Task: estimate the VASP (PBE) result for zinc-blende SiC(111) with CN bound to its Si face (strain −3%) (remark: counted from the hydrogen-terminated face).
Answer: surface stress change -4.52 N/m

Q: What does our DFT code (PBE) give for the Ag Σ5(310) STGB with Zr segregation?
A: The work of separation is 1.54 J/m2, the segregation energy ΔE_seg for the least favourably bound solute atom is -0.448 eV and the excess volume per GB area ΔV/A is 1.06 angstrom.